| Compound | System | Method | Remark | B 1s XPS chemical shift relative to the defect-free host [eV] |
|---|---|---|---|---|
| c-BN | Be-vacancy pair (Be_{B}–V_{N}), charge 0, atom: B with 3 N at 1.53 Å, 1.6 Å from the defect | HSE06 ΔSCF on r²SCAN geometries | such values missed their lab check, which had only other elements | -0.26 |